First-principles data

| Compound | Symmetry | Theory | Result |
|---|---|---|---|
| Li2Ti2CoIrSi2 | No. 115 | r2SCAN | m_e* (∥ ab) 2.1 m_0; conduction-band effective mass along c 1.3 m_0 |
| Mn2RhPt | P4/mmm | r2SCAN | magnitude of the Mn spin magnetic moment with spin-orbit coupling 3.89 Bohr magnetons |